## ScZr2NbAu2 [P4/mmm]
r2SCAN meta-GGA results
B$_0$: 123 GPa

## V$_5$Ga$_3$ [I4/mcm]
DFT (PBE) results
B$_0$: 160 GPa

## LiVO3 [C2/m]
r2SCAN+rVV10 results
B$_0$: 47 GPa

## PrFe$_2$SiC [Cmcm]
DFT (PBE) results
B$_0$: 145 GPa